Computed values

Within r2SCAN, Cd4SSe2Te in Amm2 is found to have an orientationally averaged effective hole mass (harmonic average) of 0.243 mₑ. ScZnAlO4 in R3m (-1.2% uniaxial strain along [0001]) was studied in PET-OMat-S (machine-learned potential), where its lattice thermal conductivity at 300 K, averaged over x, y and z equals 11.38 W m⁻¹ K⁻¹, its in-plane (⊥ c) lattice thermal conductivity at 300 K equals 14.31 W m⁻¹ K⁻¹, its phonon thermal conductivity along the c-axis at 300 K equals 5.518 W m⁻¹ K⁻¹ and its lattice thermal conductivity (κ_xx + κ_yy + κ_zz)/3 at 300 K with one isotope per element equals 11.61 W m⁻¹ K⁻¹. Ga3AlP4 (gallium aluminum phosphide) in Pmm2 was studied in PBEsol, where its ΔH_f equals -0.45 eV atom⁻¹. Within DD-RSH-CAM, K2Na2STe in P4mm is found to have a theoretical direct gap E_g,dir of 3.572 eV. Within PBEsol, BaTlSe6I in P-6m2 is found to have a ΔH_f of -0.48 eV atom⁻¹. ZrTi5Te4 in Cmmm was studied in r2SCAN+D3(BJ), where its V/N equals 22.2 Å^3/atom. Within r2SCAN, InAl3P3Sb in Pmm2 (biaxial ε_∥ = +3%, (001) plane) is found to have an energy difference ΔE with respect to the unstrained lattice of 14.12 meV per atom and an average in-plane stress (σ_xx + σ_yy)/2 (tensile > 0) of 3.076 GPa. BaS2 (barium sulfide) in Immm was studied in HSE06, where its lowest zone-centre optic mode frequency (negative when imaginary) equals 97.75 cm-1. HfSnO4 (hafnium tin oxide) in I4_1/a was studied in PBEsol, where its maximum zone-centre vibrational frequency of the computational cell equals 714.2 cm-1. BeCuAgGeS4 in I-4 was studied in SG4, where its theoretical energy band gap equals 0.48 eV. Within BLYP, LaOs2Al2B (lanthanum osmium aluminum boride) in P4/mmm is found to have a V/N of 17.7 Å^3/atom. Within HSE06, intermetallic ScPdNi4 in F-43m is found to have a B_0 of 173 GPa.